Calculated properties

Formula, Space group, System, Theory, Remark, Result
Ruddlesden–Popper Sr3Ti2O7, I4/mmm, -, AM05, -, theoretical smallest direct gap 2.104 eV
2H-LiNbS2, P63/mmc, -3.6% uniaxial strain along [11-20], PBEsol, without LO-TO splitting, highest zone-center phonon 476 cm⁻¹
Mg2Pb2SeTe3, #42, -, PBEsol, -, theoretical band gap 0.66 eV
B3N2P, #44, "uniaxial strain ∥ [100]: +1.6%, transverse dimensions constant", r2SCAN, doubtful, hole mass (harmonic mean over directions) 0.385 m_e